Calculations on NaLiBa2F6 in Fm-3m with r2SCAN, of the electrons alone, at long wavelengths yield a refractive index (RI) of 1.562 and a refractive index anisotropy (Δn) of 0.000.
Calculations on Nb2O5 in C2 with r2SCAN, of the electrons alone, at long wavelengths yield a refractive index (RI) of 2.185 and a refractive index anisotropy (Δn) of 0.089. In the lab, Nb2O5 (B, C2/c) shows a refractive index of 2.64 (at 632.8 nm).
With r2SCAN, of the electrons alone, at long wavelengths, we obtain for KN3 in P2/m a refractive index (RI) of 1.546 and a refractive index anisotropy (Δn) of 0.394. Experimentally, KN3 (I4/mcm) has a size of the birefringence of 0.14 (at 589 nm, approximate value).
Calculations on TiVN3 in Cc with r2SCAN, of the electrons alone, at long wavelengths yield a refractive index (RI) of 2.896 and a refractive index anisotropy (Δn) of 0.180.